r2SCAN run on Cr2Sn in I4/mmm finished: C13 = 139.7 GPa, C33 = 289.8 GPa, C44 = 94.91 GPa, νH = 0.288, polycrystalline P-wave velocity = 6.003 km/s, speed of sound (shear waves, polycrystal) = 3.274 km/s
PBEsol run on Al3PAs2 in P6_3mc finished: C13 = 38.99 GPa, C33 = 155.6 GPa, C44 = 32.54 GPa, νH = 0.278, empirical-model Hv = 6.055 GPa, polycrystalline P-wave velocity = 6.292 km/s
PBEsol run on Hf2LiIn in P4/mmm finished: C13 = 84.54 GPa, C33 = 116.9 GPa, C44 = 67.06 GPa, Drude plasma energy ħω_p averaged over directions = 2.873 eV, Drude plasma frequency for light polarized in the basal plane = 2.861 eV, Drude ħω_p (c-axis component) = 2.897 eV
PBEsol run on Pd2PtAg in P4/mmm finished: C13 = 165.4 GPa, C33 = 236.9 GPa, C44 = 79.96 GPa, νH = 0.363, polycrystalline P-wave velocity = 4.381 km/s, speed of sound (shear waves, polycrystal) = 2.032 km/s